[r²SCAN] MgIrBr6 (C2): K_0 = 14 GPa
[r²SCAN+rVV10] AsTe (Fm-3m): K_0 = 71 GPa
[r²SCAN+rVV10] MgZnTe2 (P-4m2): K_0 = 45 GPa
[r²SCAN+rVV10] 1T-HfSe2 (P-3m1): K_0 = 35 GPa
[r²SCAN+U] MgCrV(PO4)2(OH)2 (P-1): K_0 = 114 GPa
[r²SCAN+U] Cu2WO5 (C2/m): K_0 = 64 GPa
[r²SCAN] Sr4Ga3Ge (Pmm2): K_0 = 34 GPa
[r²SCAN+rVV10] LiSi2P3 (Cmc2_1): K_0 = 71 GPa
[r²SCAN+rVV10] Bi4InSe7 (P-3m1): K_0 = 33 GPa
[r²SCAN] Li3MoO4 (P-1): K_0 = 92 GPa
[r²SCAN] Ca4Ti3SnSi4O20 (P-1): K_0 = 132 GPa
[r²SCAN] Sr3Nb4O12 (Im-3): K_0 = 185 GPa
[r²SCAN] LaFe9Si4 (I4/mcm): K_0 = 115 GPa
[r²SCAN] In2Ti2O7 (C2/m): K_0 = 142 GPa
[r²SCAN+rVV10] C3O6N8 (P2_12_12): K_0 = 14 GPa
[r²SCAN] Zr21S8 (I4/m): K_0 = 126 GPa
[r²SCAN+rVV10] Ca2In2Se5 (P-3m1): K_0 = 36 GPa
[r²SCAN+U] NaNiIO6 (P312): K_0 = 70 GPa
[r²SCAN+rVV10] Na2ZnSe2 (Ibam): K_0 = 32 GPa
[r²SCAN] ScTeBr (Pmmn): K_0 = 18 GPa
[r²SCAN] ScAsO4 (I4_1/a): K_0 = 177 GPa
[r²SCAN] spinel Ni2CoO4 (Fd-3m): K_0 = 211 GPa
[r²SCAN+U+rVV10] Ba4CaCu2O6(CO3) (Amm2): K_0 = 85 GPa
[r²SCAN+rVV10] Lu4AgHg3 (I4/mmm): K_0 = 86 GPa